{"compound": "the reaction COH* → CO* + H* on Ir(100)", "method": "rev-vdW-DF2", "O-H distance in the transition state (breaking bond) [Å]": 1.24, "magnitude of the transition state's imaginary frequency (rigid slab) [cm-1]": 1514, "net Bader charge on the adsorbate in the transition state [e]": -0.15, "zero-point correction to the forward barrier [eV]": -0.15}